{"formula": "BiHg₂", "sg": "P6/mmm", "xc": "PET-OMAD-S (machine-learned potential)", "remark": "doubtful: it relaxed to a cell whose proportions differ from the given one's by over 8%", "E_form [eV per atom]": 0.1}
{"formula": "In2Ga2S3Se", "sg": "P3m1", "xc": "PBE+D3(BJ)", "E_form [eV per atom]": -0.6}
{"formula": "ordered Ge₂.₅Sn₀.₅N₄", "sg": "Pm", "xc": "PET-MAD-S 1.6 (machine-learned potential)", "E_form [eV per atom]": -0.1}
{"formula": "ordered AlSe₀.₇₅S₀.₂₅", "sg": "P3m1", "xc": "PBE+D3(BJ)", "E_form [eV per atom]": -0.7}
{"formula": "WCoSi4", "sg": "P4/mmm", "xc": "SevenNet-0 (machine-learned potential)", "E_form [eV per atom]": -0.4}
{"formula": "LaHo3N4", "sg": "Pm-3m", "xc": "SevenNet-l3i5 (machine-learned potential)", "E_form [eV per atom]": -1.6}
{"formula": "TaV₂W", "sg": "Fm3̄m", "xc": "vdW-DF", "E_form [eV per atom]": 0.0}
{"formula": "AgCu₂Sn", "sg": "R3̄m", "xc": "PET-MAD-S 1.6 (machine-learned potential)", "E_form [eV per atom]": 0.1}
{"formula": "FeMn2CSi", "sg": "P4/mmm", "xc": "GGA-PBE", "E_form [eV per atom]": -0.1}
{"formula": "Ca₂In₂O₅", "sg": "Pmm2", "xc": "LDA", "E_form [eV per atom]": -2.5}
{"formula": "AlC₂V", "sg": "R3m", "xc": "AM05", "remark": "doubtful: it includes the strain energy of another functional's geometry", "E_form [eV per atom]": 0.2}
{"formula": "GeO₄Zn₃", "sg": "R3m", "xc": "GGA-PBE", "remark": "doubtful: it includes the strain energy of another functional's geometry", "E_form [eV per atom]": -1.3}